DFT results

At the r2SCAN level, BeLiKH<sub>4</sub> (space group No. 173) shows an average H<sub>2</sub> desorption energy for complete release of 1.29 eV per molecule and a total releasable H<sub>2</sub> content by weight of 6.82 %.